Simulation summary

According to r2SCAN on HSE06 geometries, the gallium-nitrogen pair (Ga_In–N_O) in c-In₂O₃ (charge 0, spin 1/2, on the In site with 6 O at a mean 2.19 Å, about C1 symmetry, nucleus: O with 4 In at 2.15 to 2.22 Å, 2.88 Å from the atom with the most spin) has an e²qQ/h for ¹⁷O of 1.04 MHz and a Voronoi atomic spin population ρ of 0.033 electrons.

At the r2SCAN with half a core hole level, an O atom (neighbours Ga at 1.95 Å (which has 4 O), In at 2.15 Å (5 O), In at 2.16 Å (5 O), In at 2.62 Å (6 O)) in low-density amorphous InGaZnO₄ (4.75 g/cm³) (defect-free quenched configuration #5, spectral broadening 1 eV, measured ZnO peak used as the energy calibration standard) (remark: such values missed their lab check; a learned potential made the glass) shows an O K-edge XANES onset energy at σ = 0.25 Mb of 531.92 eV, an intensity-weighted mean energy of the O K-edge absorption (528–548 eV) of 538.52 eV, an oxygen K-edge absorption peak energy (1st of 2 peaks) of 534.5 eV and a photon energy of O K-edge absorption peak 2 of 2 of 540.5 eV.

At the r2SCAN+rVV10 level, the etch step (*N)SiF3 + HF(g) + NH3(g) → *NH + NH3(g) + SiF4(g) (HF breaking the last Si-N back bond, with NH3 as the proton's relay; once the site has reacted with 2 HF) on a-Si₃N₄ with 4.3 NH₂/nm² and 4.3 NH/nm² (initial d(Si-F) = 1.57, 1.58, 1.59 Å and d(Si-N) = 1.68 Å at the reacting Si, 1.68 Å bond broken, cell area 1.16 nm²) (remark: one patch of a glass that a learned potential made; one site of one small amorphous model; the reference surface relaxed to a lower form; the surface is metastable, as it has a lower form) shows an E_HOMO − E_vac of the slab before reaction of -5.09 eV and a slab LUMO energy vs. vacuum before the reaction step of -0.94 eV.

According to r2SCAN molecular dynamics, the recoil ejection of Hf from the surface of m-HfO₂(1̄11) surface, modified from bare by replacing O with 2 F (3.1 nm⁻²) (kick along the outward normal to the Hf atom, which has 4 Hf-O and 3 Hf-F bonds to the surface and lies 1.78 Å below the highest atom, 1.31 nm² cell at 0 K, one trajectory after a recoil of 23.71 eV, the departing fragment being the kicked atoms with any ligands that hung on them, less any that have broken away) has a retarding force on the leaving fragment at 120.14 fs of 0.24 eV/Å, a retarding force on the leaving fragment at 169.47 fs of -1.16 eV/Å, a retarding force on the leaving fragment at 212.8 fs of 0.28 eV/Å and a retarding force on the leaving fragment at 254.72 fs of 5.56 eV/Å.

According to ωB97X-D3(BJ), the reactant complex (RC) for the ligand-exchange reaction NiCl₂ + Zn(C₂H₅)₂ → Ni(C₂H₅)Cl + Zn(C₂H₅)Cl in the gas phase (S = 1) has an entropy relative to the separated reactants at 298 K and 1 bar of -132.9 J/(mol K), a Cl–Zn bond length (additional bond between the reactants) of 2.41 Å, a Cl-Zn MBO (additional reactant–reactant bond) of 0.45, a Hirshfeld partial charge summed over the first reactant's atoms of -0.30 e and an α minus β electron population on the first reactant's atoms of 1.03.

At the DFT (r2SCAN) level, hexagonal Ti₂AlN (#194) (MAX structure, stretched along [0001] with every other stress component held at zero) shows a lateral strain ε_lat normal to the plane containing the load axis and [21̄1̄0] at 15% longitudinal tensile strain of -1.9 %, a lateral strain ε_lat normal to the plane containing the load axis and [21̄1̄0] at 17.5% longitudinal tensile strain of -2.0 %, a lateral strain ε_lat normal to the plane containing the load axis and [21̄1̄0] at 20% longitudinal tensile strain of -2.1 %, a lateral strain ε_lat normal to the plane containing the load axis and [21̄1̄0] at 22.5% longitudinal tensile strain of -2.1 % and a lateral strain ε_lat normal to the plane containing the load axis and [21̄1̄0] at 25% longitudinal tensile strain of -2.2 %.

At the hybrid DFT (HSE06) level, a substitutional indium impurity at the aluminum site in alpha-Al₂O₃ (total magnetization (μB): 0 for q = 0, 1 for q = -1) (remark: one charge is never the lowest (negative U)) shows an E(−/0) - E_VBM of 7.46 eV and an E_CBM - E(−/0) of 0.66 eV.

According to r2SCAN+rVV10, a gain peak (mostly the wag of CH2 bonded to C and N) in the infrared difference spectrum (after less before, reacting groups only, field normal to the surface, 20 cm-1 line width) of the step O-H* + Hf(NEtMe)4 → O-Hf(NEtMe)3* + HNEtMe on silicon (100)-(2×1) surface with one OH group and one hydrogen atom per dimer and the groups lined up on one side of the row (cell area 1.2 nm²) (remark: the product may have lower forms) has a ν̃_harm of 1374 cm⁻¹.

At the hybrid DFT (HSE06) level, Sc on Hf's site next to a vacancy of O in HfZrO4 (Pc) (polar orthorhombic phase, Hf and Zr in alternate (001) planes, charge 0, spin 1/2, on the O site with 2 Hf and 1 Zr at a mean 2.11 Å, about C1 symmetry, nucleus: Zr with 6 O at 2.02 to 2.22 Å, with the most spin) (remark: the isotropic part is numerically unsure by about 3 MHz; the isotropic part lacks core polarization) shows an isotropic hyperfine parameter a for zirconium-91 of -72.1 MHz.

At the r2SCAN+rVV10 level, the reaction Ge-O + HBr → Ge-Br + H-O of one molecule with one Ge-O bond in a-GeO₂ (molecule alongside, prior to cleavage of one 1.74 Å bond chosen for its low-lying saddle point, between the attacked Ge (bonded to 4 O) and the leaving O (bonded to 2 Ge, angle at O 131°)) (remark: a learned potential made the glass) shows a Ge–O distance for the scissile bond (attacked to departing atom) of 1.74 Å, a separation between the Ge under attack and the incoming molecule's Br of 3.14 Å, a distance between the Br of the molecule and the transferred H of 1.44 Å and a r(leaving O···transferred H) of 3.24 Å.

At the r2SCAN-D4/SMD//B3LYP-D4 level, the aqueous-phase oxidation of Si(SiH₃)F₂-SiH₃ (a model cluster for silicon) by HO₂⁻ at the Si-Si bond (+1 explicit H2O, [etchant] = 1 M, multi-step oxidation mechanism) (remark: this method missed its lab check; with so few waters the barrier may be far off) shows a maximum Gibbs energy rise from the reactants or any minimum to a later transition state at 25 °C of 20.2 kJ/mol and a per-bond log10 TST rate (rate in s⁻¹) for 1 M etchant at T = 25 °C of 9.3.

According to r2SCAN+rVV10, one Sn atom on free-standing monolayer 1H-MoS2 with Re in place of one Mo (where it lands) (remark: this method missed its lab check) has an out-of-plane distance from the centre plane of the sheet of 4.03 Å.

According to PBEsol on r2SCAN geometries, zirconium diffusion by exchange with a vacancy in hexagonal Ti₂AlC (#194) (substitutional on the Al site, paired with V_Al) (remark: not checked against measurements) has an Eb(solute–vacancy), with Eb > 0 for attraction of 0.02 eV.

At the DFT (r2SCAN) level, HfO₂ in the tetragonal P42/nmc phase with Se at an anion-site fraction of 1.56% (relaxed lattice, Hf₃₂O₆₃Se simulation cell) (remark: the same calculation in r2SCAN+rVV10 missed its lab check; the tetragonal cell is distorted, and is tetragonal only on average) shows an energy relative to the polar o-phase (Pca2_1) of 60.1 meV per formula unit.

According to HISS, missing O atom with 2 H atoms added, near the boundary of amorphous ZrO₂ on amorphous Al₂O₃ (distance from interface 1 into the amorphous Al₂O₃: 0.1 Å) (remark: one site in one model; the passivant doesn't stay bonded at the defect; the defect moves or rebonds away from this site; its depth differs with its charge; the same calculation in HSE06 missed its lab check) has a (+4/0) charge transition level above the a-ZrO₂ VBM of 4.03 eV.

According to DFT (r2SCAN), an N vacancy with added F near the Si₃N₄/Si(001) interface (distance from interface 1 into the amorphous Si₃N₄: 2.1 Å) (remark: one site in one model; a lower state of another sort isn't counted; includes a wider rearrangement of the stack; the defect moves or rebonds away from this site; not checked against measurements) has a F binding energy (positive if bound) relative to interstitial F 4.5 Å into amorphous Si₃N₄, Fermi level at the VBM of Si of 4.45 eV.

According to harmonic transition-state theory on optB88-vdW//rev-vdW-DF2, CH₂C(CH₂)NCHCHN* dissociation to CH₂C(CH₂)N* + CHCHN* on NiAl(100)-Al (remark: the same calculation in rev-vdW-DF2 missed its lab check on barriers) has a lg(k_fwd/s⁻¹) at 200 °C of 2.0, a lg(k_fwd/s⁻¹) at 300 °C of 4.1, a lg(k_fwd/s⁻¹) at 400 °C of 5.5 and a log10 of the reverse reaction rate per site in s⁻¹ at unit coverages and 300 °C of -11.2.

According to hybrid DFT (HSE06), the chlorine-nitrogen pair (Cl_O–N_O) in m-ZrO₂ (charge +1, spin 1/2, on the O site with 3 Zr at a mean 2.09 Å and the O site with 3 Zr at a mean 2.09 Å, about C1 symmetry, nucleus: Zr with 5 O at 2.04 to 2.24 Å, 1 N at 2.16 Å and 1 Cl at 2.63 Å, 2.16 Å from the atom with the most spin) (remark: this charge is never the stable one; the isotropic part is numerically unsure by about 3 MHz; the isotropic part lacks core polarization) has an isotropic hyperfine parameter a for zirconium-91 of 13.9 MHz.

At the HSE06 ΔSCF on r2SCAN geometries level, the nearest metal to an H on metal at an O vacancy holding two H (charge 0) in amorphous ternary oxide containing gallium and zinc in a mole ratio of 1 to 2 (remark: not checked against measurements; a learned potential made the glass; some sites include a lasting rearrangement of the glass) shows an Eb(Zn 2p, highest of 7 Zn sites) − Eb(Zn 2p, defect-free film mean) of 0.59 eV and a site-to-site variation (1σ) in the Zn 2p core-level shift across the 7 sites where the atom in question is Zn of 0.40 eV.

At the DFT (LDA) level, Ti-site-substituted PbTiO₃ in the perovskite structure (2 Zr per 8 f.u.) (single stress-free SQS, space group P4mm, pseudocubic axes a ≤ b ≤ c, single-domain response at 0 K and constant strain) (remark: the same calculation in r2SCAN+rVV10 missed its lab check; functionals give different forms of the perovskite cell; the cell is polar, so this may be a frozen ferroelectric's response) shows an average static dielectric constant of 115, a static relative permittivity along the a axis of 160, a static κ along the b axis of 160 and a static relative permittivity along the c axis of 24.4.

According to HSE06 on r2SCAN geometries, a Zn atom (bonded to 4 O; 3.93 Å from the defect) at interstitial H (charge +1; as a hydroxyl; nearest metals Zn at 2.3 Å, Ga at 2.6 Å, Ga at 2.7 Å, In at 2.9 Å and Zn at 2.9 Å) in amorphous InGaZnO_x (In/Ga/Zn molar ratio 1/1/4) (remark: such values missed their lab check; a learned potential made the glass) has a ⁶⁷Zn quadrupole coupling constant (C_Q) of 20.5 MHz.

At the PBE0-D3(BJ)/SMD//B3LYP-D4 level, the reaction in which two HF molecules split the Si–C bond of Si(OSiH₃)(OH)₂–CH₃ (a cluster model of a low-dielectric-constant organosilicate) in water (3 further explicit waters, etchant at 1 mol/L, its parts already together, a second alternative to the lowest path found, dissociative path) (remark: this method missed its lab check; rough, as a constrained structure stands in for a saddle) shows a maximum Gibbs energy rise from the reactants or any minimum to a later transition state at 25 °C of 169.6 kJ/mol.

According to DFT (r2SCAN), the carbon-tungsten pair (C_S–W_Mo) in 2H-MoS₂ (#194) (2H polytype, at the measured lattice, charge 0, Cs symmetry, local vibrational mode: the 2nd highest of 3) has a mode kinetic energy fraction on the defect C of 0.93, a squared amplitude of the normalised mass-weighted eigenvector on a Mo atom 2.02 Å from the defect C, larger of 2 such values of 0.03, a mode KE fraction on one Mo at 2.02 Å from defect C (lower of 2 values) of 0.02 and a tilt of the defect C atom's oscillation direction away from the c-axis of 86 degrees.

At the r2SCAN+rVV10 with HSE06 band edges level, a substitutional niobium impurity at the germanium site in triclinic ordered GeSe₀.₂₅S₀.₇₅ (#2) (chemically ordered alloy, 2i site, 3 S neighbors, mean bond length 2.44 Å) (remark: a charge may not be stable) shows an upper limit of the stable charge-state range of 2 e and a lowest stable charge state of -2 e.